DFT results

compound  symmetry  functional  maximum squared thickness-shear coupling factor [%]  maximum e31,f [C/m²]  maximum piezoelectric energy-harvesting figure of merit (FOM) [GPa]
Ga2Te2S  Imm2  r2SCAN+rVV10 and r2SCAN  4.8  0.20  0.46
tetragonal AlGaZnSe4  I-4, No. 82  DFT (r2SCAN)  0.2  0.08  0.09